K6OTe2 (Fm-3m) by r²SCAN → ρ_calc 2.761 g/cc, mean nearest-neighbour distance 2.778 Å, unit-cell edge length a 10.68 Å, ⟨dNN⟩ for K 2.492 Å
MoNbV4 (F-43m) by r²SCAN → ρ_calc 7.433 g/cc, mean nearest-neighbour distance 2.637 Å, unit-cell edge length a 7.053 Å, average distance from the Mo site to its 16 nearest neighbors 2.957 Å
Cu2MnSiSe2Te2 (Fmm2) by HSE → ρ_calc 5.219 g/cc, mean nearest-neighbour distance 2.437 Å, unit-cell edge length a 8.302 Å, b-axis lattice constant 8.392 Å, lattice constant c 11.38 Å, average distance from the Mn site to its 4 nearest neighbors 2.684 Å
K4HgSb2 (R-3m) by r²SCAN → ρ_calc 3.198 g/cc, mean nearest-neighbour distance 3.192 Å, unit-cell edge length a 6.017 Å, lattice constant c 29.84 Å, first-shell ⟨d⟩ at the K site 3.905 Å
SbSeCl (P21/m) by rVV10 → ρ_calc 4.517 g/cc, mean nearest-neighbour distance 2.815 Å, unit-cell edge length a 6.050 Å, b-axis lattice constant 4.072 Å, lattice constant c 7.048 Å, conventional unit cell angle β 90.28 deg
Nb3SeTe8 (C2/m) by r²SCAN+D3(BJ) → ρ_calc 6.867 g/cc, mean nearest-neighbour distance 2.766 Å, unit-cell edge length a 12.98 Å, b-axis lattice constant 7.853 Å, lattice constant c 6.543 Å, conventional unit cell angle β 91.44 deg
CaAgInSi2 (I-4m2) by r²SCAN → ρ_calc 5.066 g/cc, mean nearest-neighbour distance 2.663 Å, unit-cell edge length a 4.407 Å, lattice constant c 10.76 Å, average distance from the In site to its 4 nearest neighbors 2.686 Å
Hg3NI3 (Pm) by r²SCAN → ρ_calc 7.465 g/cc, mean nearest-neighbour distance 2.473 Å, unit-cell edge length a 7.272 Å, b-axis lattice constant 4.172 Å, lattice constant c 7.311 Å, conventional unit cell angle β 92.10 deg
InNbO4 (indium orthoniobate) (C2/m) by r²SCAN → ρ_calc 5.264 g/cc, mean nearest-neighbour distance 1.940 Å, unit-cell edge length a 13.25 Å, b-axis lattice constant 3.890 Å, lattice constant c 6.967 Å, conventional unit cell angle β 107.3 deg
LaCu3 (R-3m) by r²SCAN → ρ_calc 7.345 g/cc, mean nearest-neighbour distance 2.577 Å, unit-cell edge length a 4.200 Å, lattice constant c 14.63 Å, average distance from the La site to its 14 nearest neighbors 3.229 Å
La2CuZn (Pmm2) by GGA-PBEsol → ρ_calc 7.314 g/cc, mean nearest-neighbour distance 2.985 Å, unit-cell edge length a 3.620 Å, b-axis lattice constant 4.754 Å, lattice constant c 5.366 Å, average distance from the Zn site to its 12 nearest neighbors 3.195 Å
Ta2Ru3Al (Cmmm) by r²SCAN → ρ_calc 12.85 g/cc, mean nearest-neighbour distance 2.661 Å, unit-cell edge length a 4.373 Å, b-axis lattice constant 13.16 Å, lattice constant c 3.108 Å, average distance from the Ta site to its 14 nearest neighbors 2.871 Å
Sc3Rh3Fe2CoCd3 (Imm2) by GGA-PBEsol → ρ_calc 8.502 g/cc, mean nearest-neighbour distance 2.685 Å, unit-cell edge length a 4.433 Å, b-axis lattice constant 13.30 Å, lattice constant c 6.305 Å, mean separation ⟨d⟩ between iron and its 8 closest neighbors 2.740 Å
Hg2Zn3S3Te2 (Cm) by HSE → ρ_calc 6.190 g/cc, mean nearest-neighbour distance 2.457 Å, unit-cell edge length a 13.77 Å, b-axis lattice constant 4.162 Å, lattice constant c 10.21 Å, conventional unit cell angle β 119.5 deg
MgAuPtAl (F-43m) by r²SCAN → ρ_calc 11.75 g/cc, mean nearest-neighbour distance 2.730 Å, unit-cell edge length a 6.305 Å, average distance from the Au site to its 8 nearest neighbors 2.730 Å
HfAuIn (F-43m), -1% biaxial strain parallel to (001) by r²SCAN → ρ_calc 12.41 g/cc, mean nearest-neighbour distance 2.772 Å, minimum distance from Au to its nearest neighbors 2.772 Å, first-shell Au bond distance (max.) 2.772 Å, out-of-plane strain ε⊥ for the (001) orientation 1.053 %
La4Se3SPo2 (Cm) by GGA-PBEsol → ρ_calc 6.502 g/cc, mean nearest-neighbour distance 2.987 Å, unit-cell edge length a 17.81 Å, b-axis lattice constant 4.823 Å, lattice constant c 8.373 Å, conventional unit cell angle β 118.0 deg
RbScC2O6 (R-3) by r²SCAN → ρ_calc 3.065 g/cc, mean nearest-neighbour distance 1.528 Å, unit-cell edge length a 5.099 Å, lattice constant c 18.08 Å, average distance from the Sc site to its 6 nearest neighbors 2.089 Å
Lu2Zr2S7 (Fd-3m) by HSE → ρ_calc 4.976 g/cc, mean nearest-neighbour distance 2.588 Å, unit-cell edge length a 12.64 Å, first-shell ⟨d⟩ at the S site 2.584 Å
PdAg3N (Pm-3m) by r²SCAN → ρ_calc 9.614 g/cc, mean nearest-neighbour distance 2.300 Å, unit-cell edge length a 4.249 Å, average distance from the Ag site to its 2 nearest neighbors 2.124 Å
Sc2ZnPd (Fm-3m) by r²SCAN → ρ_calc 5.975 g/cc, mean nearest-neighbour distance 2.869 Å, unit-cell edge length a 6.626 Å, average distance from the Zn site to its 8 nearest neighbors 2.869 Å
PF5 (pentafluorophosphorane) (P63/mmc) by HSE06+D3 → ρ_calc 2.542 g/cc, mean nearest-neighbour distance 1.552 Å, minimum distance from F to its nearest neighbors 1.534 Å, first-shell F bond distance (max.) 1.588 Å
GePb10C (P3m1) by r²SCAN → ρ_calc 8.237 g/cc, mean nearest-neighbour distance 2.787 Å, unit-cell edge length a 4.619 Å, lattice constant c 23.53 Å, first-shell ⟨d⟩ at the Pb site 2.909 Å
SnSi2Ge3N8 (Pm) by r²SCAN → ρ_calc 4.860 g/cc, mean nearest-neighbour distance 1.787 Å, unit-cell edge length a 7.969 Å, b-axis lattice constant 3.072 Å, lattice constant c 8.060 Å, conventional unit cell angle β 119.1 deg